DFT results

With B3LYP-D4/C-PCM, we obtain for the breaking of the Si-Ge bond in a cluster model of SiGe, Si(OH)3-Ge(GeH3)3, on reaction with F⁻ in the aqueous phase (with 3 extra explicit water molecules and 1 M etchant, via an associative route) (remark: this method missed its lab check; ωB97M-V's barriers for Ge and SiGe are far above those from measured etch rates) a G(top) − G(bottom) at 25 °C for the two points that set the ωB97M-V barrier of 52.8 kJ mol⁻¹.
With B3LYP-D4/C-PCM, we obtain for the aqueous Si(OH)F2-OSiH3 + OH⁻ reaction (Si–O cleavage, SiO2 cluster model) (1 explicit waters beyond the reactants, c(etchant) = 1 mol/L, associative) (remark: this method missed its lab check; with so few waters the barrier may be far off) a G(top) − G(bottom) at 25 °C for the two points that set the ωB97M-V barrier of 57.7 kJ mol⁻¹.